With transition-state theory on r2SCAN+rVV10, we obtain for a single Ti adatom on Ru(0001) under 1.5% of biaxial compression (remark: not checked against measurements) a per-path rate constant for hopping in the lowest-barrier direction at 25 °C of 940000 s⁻¹, a per-path rate constant for hopping in the lowest-barrier direction at 100 °C of 2e+07 s⁻¹, a per-path rate constant for hopping in the lowest-barrier direction at 250 °C of 6.3e+08 s⁻¹ and a per-path rate constant for hopping in the lowest-barrier direction at 400 °C of 4.3e+09 s⁻¹.
Calculations on an isolated Ru adatom on Pt(111) under 3% biaxial compressive strain with transition-state theory on r2SCAN+rVV10 (remark: not checked against measurements) yield a per-path rate constant for hopping in the lowest-barrier direction at 25 °C of 9.8e+09 s⁻¹, a per-path rate constant for hopping in the lowest-barrier direction at 100 °C of 3e+10 s⁻¹ and a per-path rate constant for hopping in the lowest-barrier direction at 250 °C of 1.1e+11 s⁻¹.
With transition-state theory on RPBE with PBEsol's prefactor, we obtain for Si/Pd(100) (single adatom) (remark: the same calculation in r2SCAN+rVV10 missed its lab check on barriers; the program warned about an electronic state; the slab's magnetism may be an artefact) a per-path rate constant for hopping in the lowest-barrier direction at 25 °C of 5.7e-16 s⁻¹, a per-path rate constant for hopping in the lowest-barrier direction at 100 °C of 2.6e-10 s⁻¹, a per-path rate constant for hopping in the lowest-barrier direction at 250 °C of 0.00074 s⁻¹ and a per-path rate constant for hopping in the lowest-barrier direction at 400 °C of 2.8 s⁻¹.
Calculations on a single Pd adatom on bare β-Mo2N(001) with transition-state theory on rev-vdW-DF2 (remark: the same calculation in r2SCAN+rVV10 missed its lab check on barriers) yield a per-path rate constant for hopping in the lowest-barrier direction at 25 °C of 1.7e-10 s⁻¹, a per-path rate constant for hopping in the lowest-barrier direction at 100 °C of 5.1e-06 s⁻¹, a per-path rate constant for hopping in the lowest-barrier direction at 250 °C of 0.63 s⁻¹ and a per-path rate constant for hopping in the lowest-barrier direction at 400 °C of 420 s⁻¹.